According to ωB97X-D3(BJ), the protolytic elimination of CH₄ from BF(CH₃)₂ + HF to form BF₂CH₃ in the gas phase has a length of the reacting B–C bond in the first reactant of 1.57 Å, a Mayer bond order (MBO) of the reactive B–C bond in the first reactant of 1.19, an atomic charge of B in the first reactant from Hirshfeld population analysis of 0.27 e, a reacting H-F bond distance in reactant 2 of 0.93 Å and a Mayer's bond order for the reacting hydrogen-fluorine bond in the second-listed reactant of 0.97.

At the r²SCAN level, an O atom (bonded to 3 In and 1 Zn at 1.96 to 2.18 Å) in amorphous phase of In-Ga-Zn-O with 10:1:1 cation stoichiometry (non-defective cell, melt-quench realization 6) (remark: such values missed their lab check; a learned potential made the glass) shows a ¹⁷O quadrupolar coupling constant C_Q of -2.74 MHz and a quadrupolar asymmetry parameter ηQ of 0.52.

At the PBEsol on r2SCAN geometries level, Ga migration by the vacancy mechanism in TiSi (Pnma) (on Si's site, paired with a vacancy of Si, axes b < c < a, rich limits set by the pure elements or spontaneous vacancies, ignoring other compounds) (remark: the same calculation in r2SCAN missed its lab check; diffusion in real samples may be far faster) shows a Q with thermal equilibrium vacancies (Ti-rich limit) of 4.20 eV and a Q with thermal equilibrium vacancies (Si-rich limit) of 5.91 eV.

At the TASK on r2SCAN+rVV10 geometries level, a wurtzite-phase Al₀.₆₇Sc₀.₃₃N (0001) layer between two grounded Ru (0001) contacts (8 cation planes thick, ordered alloy with zigzag chains of the rarer cation, hcp Ru strained to fit the film, abrupt single-domain model, with 1/3 N removed for each outermost cation at its top interface, polarized toward the top interface) (remark: the same calculation in HSE06 missed its lab check) shows an EC − EF at the interface that the polarisation points away from of 1.77 eV, an electron SBH at the interface on the head side of the polarization vector of 1.14 eV, a hole barrier Φh at the interface with negative bound polarization charge of 2.08 eV and a hole Schottky barrier height with polarization pointing toward the interface of 2.70 eV.

According to HSE06 (partly with r2SCAN force constants) + T-matrix, H on the As site in AlAs (aluminum arsenide) (neutral charge state, relaxed off-site H, interstitial-vacancy-like configuration) (remark: not checked against measurements) has a first (lowest) phonon-scattering resonance frequency, from phase shifts, whether sharp or broad of 4.5 THz.

At the r2SCAN+rVV10 on r2SCAN geometries level, one impact of a neutral 25 eV H atom on rearranged form of amorphous Si3N4 with F and NH (incident along the normal, aimed at a point 0.1 Å from the highest Si atom, on a line that passes 0.69 Å from F 0.6 Å above the top and 0.10 Å from Si 0.8 Å below the top, slab at 0 K, at the moment of the greatest force on the projectile) (remark: not checked against measurements; one trajectory, not a mean; a learned potential made the glass) shows a potential energy referenced to the undisturbed surface and a distant projectile of 19.49 eV.

According to RPBE at r2SCAN's lattice, a defect pair of Y on the La site and a H interstitial defect in hexagonal lanthana (charge +1, C1 symmetry, local vibrational mode: the 2nd highest of 3, a bend or wag of H across its bond to O) has a harm. freq. of 1119 cm⁻¹.

At the HSE06 level, a defect pair of a Si-on-C antisite defect and an O interstitial defect in 4H-silicon carbide (lowest-energy configuration for each charge state) (remark: not checked against measurements) shows a ΔE_form at ε_vol = -1.5% (hydrostatic), q = +2, EF at VBM of 369 meV, a ΔE_form at ε_vol = +1.5% (hydrostatic), q = +2, EF at VBM of -365 meV, a change in defect formation energy at -2% biaxial strain in the (001) plane for charge state +2, with the Fermi level at the VBM of 796 meV, a change in defect formation energy at +2% biaxial strain in the (001) plane for charge state +2, with the Fermi level at the VBM of -507 meV, an E_form(ε = -1%) − E_form(ε = 0), uniaxial σ ∥ [100], q = +2, EF = EV, lowest-energy orientation of 59 meV and an E_form(ε = +1%) − E_form(ε = 0), uniaxial σ ∥ [100], q = +2, EF = EV, lowest-energy orientation of -176 meV.

According to HISS, Si on the Hf site in ordered Hf₀.₅Zr₀.₅O₂ (Pc) (μ_tot(q = +1) = 1 μB, μ_tot(q = 0) = 0 μB) (remark: it has rearranged away from the named sites; such values missed their lab check) has a reorganisation energy λ for q = +1, starting at the q = 0 equilibrium geometry of 1.58 eV, a Huang–Rhys factor in charge state +1, starting from the geometry of charge state 0 of 46, an effective phonon energy at charge +1, +1/0 configuration coordinate of 30 meV, a reorganisation energy λ for q = 0, starting at the q = +1 equilibrium geometry of 1.67 eV, a Huang–Rhys factor in charge state 0, starting from the geometry of charge state +1 of 50 and an effective phonon energy at charge 0, +1/0 configuration coordinate of 30 meV.

According to HSE06 on r2SCAN geometries, an O atom (bonded to 3 In at 2.08 to 2.20 Å) in amorphous In-Ga oxide (In:Ga = 2:1) (defect-free, quenched sample 6) (remark: such values missed their lab check; a learned potential made the glass) has a ¹⁷O quadrupolar coupling constant C_Q of 4.58 MHz.

According to r²SCAN, an O atom (bonded to 1 In and 2 Zn; to 1 In and 3 Zn without the defect; 3.12 Å from the defect) at an O vacancy holding one H (charge -1; as H on metal; the missing O was bonded to 2 In and 2 Zn; nearest metals In at 1.4 Å, In at 2.3 Å, Zn at 2.4 Å, Zn at 3.1 Å and Zn at 3.1 Å) in amorphous phase of In-Ga-Zn-O with 2:1:3 cation stoichiometry (remark: not checked against measurements; a learned potential made the glass; it may ionize in a larger cell; metals trap two of the electrons, and in HSE06 such forms are almost never as stable as charge +1; without the cell's charged background, about 0.2 eV higher per unit of positive charge; with the core hole its sign may differ) has an initial-state O 1s core-level binding energy shift relative to the O average in the defect-free film of -0.53 eV and an O 1s binding energy shift in the initial-state approximation, relative to the same atom without the defect of -0.38 eV.

According to r2SCAN ΔSCF on r2SCAN+rVV10 geometries, a C atom (in C10H16, which has no bond to the surface; bonded to H and 3 C) of reacted Sr(C5Me5)2 (split into C10H15Sr (on O) and C10H16 (with H from the slab, with no bond to the surface)) on α-cristobalite SiO2(101) with 4.9 single silanols per nm² (coverage 0.61 per nm²) (remark: its lab check passed, but had no case like this; other products may be lower) has a BE(C 1s) relative to E_vac of the surface prior to adsorption (single-line experimental calibration) of 290.04 eV.

At the r2SCAN molecular dynamics level, the recoil ejection of Cl from the surface of (111) surface of aluminum, initially bare, with 7.3 chlorine atoms added per square nanometer (outermost Cl atom with 1 Cl-Al bond to the surface, recoil along the outward surface normal, 0.83 nm² cell, 0 K) (remark: this method missed its lab check on differences between elements' cohesive energies) shows a critical recoil energy of 6.39 eV and a threshold recoil energy normalized to the frozen-atom removal energy of 1.27.

At the r²SCAN level, a Ga atom (bonded to 4 O; 3.74 Å from the defect) at an O vacancy holding two H (charge 0; as two H on metals; the missing O was bonded to 1 In, 1 Ga and 1 Zn; nearest metals Zn at 1.8 Å, Ga at 2.1 Å, In at 2.6 Å, Ga at 3.1 Å and Ga at 3.2 Å) in amorphous In-Ga-Zn oxide (In:Ga:Zn = 1:2:1) (remark: not checked against measurements; a learned potential made the glass; with the core hole its sign may differ) shows an initial-state Ga 1s core-level binding energy shift relative to the Ga average in the defect-free film of 0.07 eV and a Ga 1s binding energy shift in the initial-state approximation, relative to the same atom without the defect of -0.03 eV.

According to harmonic transition-state theory on optB88-vdW//rev-vdW-DF2, the reaction CN* → C* + N* on Al/Co-terminated CoAl(110) precovered with 3.3 I per nm² (A = 0.91 nm²) (remark: the same calculation in rev-vdW-DF2 missed its lab check on clean surfaces' barriers) has a log10 of the forward rate coefficient in s⁻¹ at 200 °C of -12.1, a log10 of the forward rate coefficient in s⁻¹ at 300 °C of -7.9, a log10 of the forward rate coefficient in s⁻¹ at 400 °C of -4.8 and a log10(k_rev/s⁻¹) at 300 °C, per site at unit coverages of -3.8.

According to ωB97M-V/SMD//B3LYP-D4, the third transition state in the aqueous cleavage of the Ge-Si bond of Ge(OH)-Si at a corner of a ten-atom cage cut from silicon and capped with H, as on a (111) face, with Si elsewhere (a cluster model of SiGe) by OH⁻ (3 further explicit waters, etchant at 1 mol/L, associative path; at this point: H transfer) has a partial charge on the central Ge from IAO population analysis of 0.86 e and an intrinsic atomic orbital (IAO) charge of the departing silicon of -0.03 e.

According to DD-r2SCAN, P on Te's site next to a vacancy of Zn in ZnTe (F-43m) (in its lowest form at each charge) (remark: the pair may not be bound; not checked against measurements) has a ΔV_rel (q = -2, EF = EV) of -25.5 Å^3, a relaxation volume in charge state -2 with the Fermi level at the conduction band minimum of -59.3 Å^3, a dE_f/dε_∥ ((001) biaxial strain, tension positive, charge state -2, EF = E_VBM) of 74 meV/% and a linear coefficient of E_f(ε) for uniaxial stress in the [110] direction, ε > 0 in tension, charge state -2, εF at the VBM of 37 meV/%.

According to RPBE//rev-vdW-DF2, the step CH₃CH₂OH* → CH₂CH₂OH* + H* on hfac-precovered Ru(0001) (1.3 hfac/nm²) (1.59 nm² cell, hfac: hexafluoroacetylacetonate) (remark: not checked against measurements) has a reaction energy relative to isolated adsorbed species, without coadsorbate interactions of 0.23 eV.

According to PBEsol on r2SCAN geometries, Ge migration by the vacancy mechanism in IrSi (Pnma) (on Si's site, paired with a vacancy of Si, axes b < a < c) (remark: the same calculation in r2SCAN missed its lab check) has an activation energy for diffusion with a frozen-in vacancy concentration of 1.23 eV.

At the HSE06 level, Mg on C's site next to interstitial H in C (Fd-3m) (charge +1, spin 1, about C3v symmetry, nucleus: C with 4 C at 1.47 to 1.56 Å, 1.47 Å from the atom with the most spin, mean of 6 alike) shows a smallest-magnitude principal value of the ¹³C hyperfine tensor of -4.83 MHz, a ¹³C hyperfine principal value A2 (intermediate in magnitude) of -8.08 MHz, a largest-magnitude principal component of the carbon-13 HFC tensor of -9.27 MHz and a core-polarization contribution to the ¹³C isotropic hyperfine coupling constant of -0.36 MHz.

According to r2SCAN ΔSCF on r2SCAN+rVV10 geometries, a Cl atom (bonded to Hf, and to In of the surface) of intact adsorbed HfCl4 on C-type (bixbyite) In₂O₃(111) without adsorbates (surface coverage 0.56 nm⁻²) (remark: its lab check passed, but had no case like this; partly dissociated, with a bond stretched by over 18%; at best metastable, as a reacted form is lower) has a BE(Cl 2p3/2) relative to E_vac of the surface prior to adsorption (single-line experimental calibration) of 203.74 eV.

At the r²SCAN level, interstitial H next to interstitial O in monoclinic HfO2 (P21/c) (net spin 1 μB at charge +2 and 0 μB at charge +1, in a metastable form at charge +1) (remark: the pair isn't bound at some charges; one vibration describes it poorly; one charge is only metastable; the host also self-traps holes; from an extrapolated curve; such barriers missed their lab check, and real ones can be far lower) shows a ΔEb for hole capture, q = +1 (classical, from potential energy curves along the configuration coordinate) of 0.30 eV and a Marcus hole-capture barrier, q = +1 of 0.22 eV.

According to LAK on r2SCAN geometries, a Zn atom (bonded to 3 O and 1 H; to 4 O without the defect; 1.84 Å from the defect) at an O vacancy with one H 2.4 Å away (charge -1; as H on metal; the missing O was bonded to 4 Zn; the metals nearest to the vacant site are Zn at 1.6 Å, Zn at 1.6 Å, Zn at 1.8 Å, Zn at 2.3 Å and Zn at 3.2 Å) in amorphous GaZnO_x (Ga/Zn = 1/5) (remark: such values missed their lab check; a learned potential made the glass; the structure isn't a minimum in HSE06; it may ionize in a larger cell; metals trap two of the electrons, and in HSE06 such forms are almost never as stable as charge +1) has a ⁶⁷Zn quadrupole coupling C_Q (eQV_zz/h) of -16.8 MHz.

At the r²SCAN level, an O atom (bonded to 1 Ga and 2 Zn; 3.23 Å from the defect) at an O vacancy holding one H (charge +1; as H on metal; the missing O was bonded to 3 Ga; nearest metals Ga at 1.8 Å, Ga at 1.9 Å, Ga at 2.9 Å, Ga at 3.5 Å and Zn at 3.5 Å) in amorphous GaZnO_x (Ga/Zn = 2/1) (remark: not checked against measurements; a learned potential made the glass; without the cell's charged background, about 0.2 eV higher per unit of positive charge; with the core hole its sign may differ) shows an initial-state O 1s core-level binding energy shift relative to the O average in the defect-free film of -0.19 eV and an O 1s binding energy shift in the initial-state approximation, relative to the same atom without the defect of 0.26 eV.